First-principles data

Formula & System & Functional & Remark & Result \\
\hline
aqueous acid attack by H$_3$O⁺ on cluster-modeled SiO$_2$ (SiF$_3$-OSiF$_3$) with hydrolytic Si-O bond rupture & 3 additional explicit water molecules, 1 M etchant, associative mechanism & ωB97M-V/C-PCM//B3LYP-D4 & this method missed its lab check; the change with temperature is unreliable; probably too high, as the hydronium must stay beside the bond & log10 of the Eyring rate per bond in s⁻¹ (80 °C, 1 mol/L of etchant) -2.1; log10 of the Eyring rate per bond in s⁻¹ (160 °C, 1 mol/L of etchant) -1.5 \\
neutral Mg atom interacting with a neutral Zn atom in vacuum & state: lowest found, energy reference: free atoms & scalar-relativistic MP2 & not checked against measurements & interaction energy (0.5 Å apart) 718.4 eV; interaction energy (0.6 Å apart) 417.7 eV; interaction energy (0.7 Å apart) 255.6 eV; interaction energy (0.8 Å apart) 154.3 eV; interaction energy (0.9 Å apart) 93.84 eV; interaction energy (1 Å apart) 59.01 eV \\
the fcc Cu(001) / bcc W(001) junction & listed from the bottom up, matched at 8:5 surface cells, strained by up to 0.5%, each crystal's close-packed rows turned from the last one's by 18° & r²SCAN & an idealized interface & interlayer spacing (between the lower Cu and the upper W) 0.53 Å; shortest Cu-W distance (between the lower Cu and the upper W) 2.52 Å \\
pristine Cu(111) compared to a-SiO$_2$ with a surface OH density of 4.1 per nm² & initial uptake of MoCl5 after the inhibitor butylphosphonic acid (100 Pa; a layer with a one-molecule gap in each cell wherever it stays), precursor pressure at the surface 10 Pa & transition-state theory on r2SCAN+rVV10 (no better than guessing on published processes) & this method missed its lab check on sticking probabilities; first steps on ideal surfaces, not a film's selectivity; one patch of a glass that a learned potential made; the limits are for a further step that takes 1 s or no time; the slab has a lower form; this approach missed its lab check on selectivity; uptake on Cu(111) is rough & lower limit of log10 of the uptake rate on Cu(111) over that on SiO2 (400 °C) -3.8; lower limit of log10 of the uptake rate on Cu(111) over that on SiO2 (550 °C) -6.0; upper limit of log10 of the uptake rate on Cu(111) over that on SiO2 (400 °C) -2.8; upper limit of log10 of the uptake rate on Cu(111) over that on SiO2 (550 °C) -2.8 \\